Simulation summary

With r2SCAN, we obtain for monoclinic Cu4Tl3NaTe2O12 (C2/m) a mean onsite force constant of the sodium atoms of 50 N/m, a mean onsite force constant of the thallium atoms of 36 N/m, a mean onsite force constant of the copper atoms of 201 N/m, a mean onsite force constant of the tellurium atoms of 664 N/m and a mean onsite force constant of the oxygen atoms of 196 N/m.
Calculations on orthorhombic Rh2CaO4 (Pnma) with r2SCAN yield a mean onsite force constant of the calcium atoms of 132 N/m, a mean onsite force constant of the rhodium atoms of 472 N/m and a mean onsite force constant of the oxygen atoms of 229 N/m.
With r2SCAN+rVV10, we obtain for 1T-ZrSe2 (P-3m1) a mean onsite force constant of the zirconium atoms of 148 N/m and a mean onsite force constant of the selenium atoms of 114 N/m.
Calculations on rhombohedral ZnHgSeS (R3m) with r2SCAN+rVV10 yield a mean onsite force constant of the mercury atoms of 76 N/m, a mean onsite force constant of the zinc atoms of 98 N/m, a mean onsite force constant of the selenium atoms of 127 N/m and a mean onsite force constant of the sulfur atoms of 131 N/m.
Calculations on monoclinic LiIO4 (P21/c) with r2SCAN yield a mean onsite force constant of the lithium atoms of 45 N/m, a mean onsite force constant of the iodine atoms of 1003 N/m and a mean onsite force constant of the oxygen atoms of 244 N/m.
Calculations on β-VLi3O4 with r2SCAN yield a mean onsite force constant of the lithium atoms of 73 N/m, a mean onsite force constant of the vanadium atoms of 824 N/m and a mean onsite force constant of the oxygen atoms of 246 N/m.
Calculations on MnFe3O5 (Cmcm) with r2SCAN+U yield a mean onsite force constant of the manganese atoms of 119 N/m, a mean onsite force constant of the iron atoms of 207 N/m and a mean onsite force constant of the oxygen atoms of 167 N/m.
Calculations on stannite-type CdCu2SiTe4 with r2SCAN+rVV10 yield a mean onsite force constant of the copper atoms of 70 N/m, a mean onsite force constant of the cadmium atoms of 76 N/m, a mean onsite force constant of the silicon atoms of 171 N/m and a mean onsite force constant of the tellurium atoms of 131 N/m.
Calculations on orthorhombic KMgN2H3 (Pnma) with r2SCAN yield a mean onsite force constant of the potassium atoms of 37 N/m, a mean onsite force constant of the magnesium atoms of 194 N/m, a mean onsite force constant of the nitrogen atoms of 441 N/m and a mean onsite force constant of the hydrogen atoms of 246 N/m.
Calculations on BaLa2Se4 (Pnma) with r2SCAN+rVV10 yield a mean onsite force constant of the barium atoms of 64 N/m, a mean onsite force constant of the lanthanum atoms of 113 N/m and a mean onsite force constant of the selenium atoms of 78 N/m.
With r2SCAN, we obtain for tetragonal Be2GeSiN4 (I-4) a mean onsite force constant of the beryllium atoms of 214 N/m, a mean onsite force constant of the germanium atoms of 504 N/m, a mean onsite force constant of the silicon atoms of 576 N/m and a mean onsite force constant of the nitrogen atoms of 389 N/m.
Calculations on orthorhombic YGd7O12 (I212121) with r2SCAN yield a mean onsite force constant of the gadolinium atoms of 233 N/m, a mean onsite force constant of the yttrium atoms of 238 N/m and a mean onsite force constant of the oxygen atoms of 150 N/m.